SnZn₂O₄ (Cmmm, No. 65); DFT-LDA; volume 11.5 Å³ per atom
PdPtBa₂, (100)-oriented film, thickness ≈ 11 Å, indices referred to the ordered cell, Au substituted for the outermost Pd; MS0; work function 2.49 eV
BiInMg₁₄ (P6̄m2, No. 187), Ag(Mg) (next to 1 Bi, 1 In and 10 Mg), substitution level 1/42; r2SCAN meta-GGA; lattice constant a 6.396 Å; lattice constant c 10.25 Å; mean distance from the doped site to its 12 nearest neighbours 3.144 Å; change in volume per atom -0.831 %
Sr2AgAl (P21/m), (010) surface, 9.3 Å film; r2SCAN+SOC; density of states within about 0.2 eV of the Fermi level 0.743 states/eV per atom